Simulation summary

Compound & Symmetry & System & Theory & Result \\
\hline
monoclinic Fr$_2$Ti$_2$O$_5$ (francium titanium oxide) & C2/m & temperature: 600 K & r2SCAN+U & frequency at which the normalised accumulated lattice thermal conductivity reaches 50% 63 1/cm; frequency at which the normalised accumulated lattice thermal conductivity reaches 90% 541 1/cm \\
KBa4Bi3O & I4/mcm & - & r2SCAN+rVV10 & averaged K self-IFC 29 N/m; averaged Ba self-IFC 65 N/m; averaged Bi self-IFC 59 N/m; averaged O self-IFC 72 N/m \\